At the r2SCAN+U level, Fe5Sn(PO4)6 [R3] shows a calculated band-gap energy of 0.79 eV.
According to r²SCAN, A15 Mo3Os has a reflectance at 450 nm of 65 %, a reflectance at 550 nm of 66 %, a reflectance at 633 nm of 68 % and a reflectance at 650 nm of 68 %.